Calculations on the band of the bend of SiH bonded to Ge and two Si (mixed with the bend of SiH bonded to three Si; 2 modes per cell) at the reacting site after the step SiH2Cl2(g) → SiHCl2* + H* (at two bonded surface atoms (bare Ge and bare Ge)) on Si(110) slab with H atoms on the remaining surface sites (in-plane cell area of 1.3 nm²) with rev-vdW-DF2 (remark: the product may have lower forms) yield a harmonic freq. (intensity-weighted avg.) of 606 cm-1. Calculations on the band of the rock of CH2 bonded to C and Si (the lower in wavenumber of 2 such; one mode per cell) at the reacting site after the step O-H* + Si(nPr)(OMe)3 → O-Si(nPr)(OMe)2* + MeOH on α-cristobalite SiO2(101) with 4.9 single silanols per nm² (1.6 nm² cell) with r²SCAN+rVV10 (remark: such values missed their lab check in r2SCAN+rVV10; the product may have lower forms) yield a harmonic normal-mode frequency of 711 cm-1. With HSE06 at r²SCAN's lattice, we obtain for the H-vacancy pair (H_i–v_O) in α-aluminum(III) oxide (charge -3, C1 symmetry, local vibrational mode: the 2nd highest of 3) a mode frequency (harmonic) of 1505 cm-1. Calculations on the Hf-C pair (Hf_Si–C_Si) in β-trisilicon tetranitride (charge -3, C1 symmetry, local vibrational mode: the highest of 2 found about its light atoms, mainly a stretch of N-C) with HSE06 at r²SCAN's lattice (remark: the defect has a further local mode, which wasn't calculated) yield a mode frequency (harmonic) of 1279 cm-1.